| Crystal | Space group | System | Theory | Remark | Result |
|---|---|---|---|---|---|
| ordered Si₀.₅Ge₀.₂₅Sn₀.₂₅ | P4̄m2 | biaxial ε∥ = -1%, (001) plane | MS2 | - | energy relative to the unstrained cell 2.142 meV/atom; mean in-plane stress, positive in tension -1.375 GPa |
| SbVSe₄ | - | ultrathin sheet, uniaxial strain of +1.6% in the sheet plane, transverse to the shortest primitive vector, no Poisson relaxation | PBEsol | - | density of states within about 0.2 eV of the Fermi level 0.500 states/eV per atom; largest spin moment on one atom 0.381 μB; energy relative to the unstrained cell 1.955 meV/atom; uniaxial stress, positive in tension 1.045 N/m |
| TiNbV₂N₄ | P3m1 | biaxial ε∥ = -4.5%, (0001) plane | PBEsol | - | density of states within about 0.2 eV of the Fermi level 0.574 states/eV per atom; energy relative to the unstrained cell 89.98 meV/atom; mean in-plane stress, positive in tension -9.662 GPa |
| Hg₃S₂Se | P3m1 | - | PET-OMAD-S (machine-learned potential) | without LO-TO splitting | top optical phonon 269 cm⁻¹ |
| VMoC2 | P4/mmm | +2.25% biaxial strain in the (110) plane | PBE | - | lattice constant a 3.046 Å; lattice constant c 4.363 Å; density 7.015 g/cm³; mean distance to the nearest neighbour 2.119 Å; shortest distance from C to its first shell of neighbours 2.119 Å; longest distance from C to its first shell of neighbours 2.188 Å |
| MnFePd₃Ni₃ | P4̄m2 | - | PBEsol | - | net moment 1.21 μB per atom |
| ordered Mg₀.₅Cd₀.₂₅Zn₀.₂₅O | Cm | - | r2SCAN | - | hole mass (harmonic mean over directions) 0.962 m_e |
| ordered W₀.₅Mo₀.₅Se₂ | - | ultrathin sheet | r2SCAN | - | calculated band gap 1.57 eV |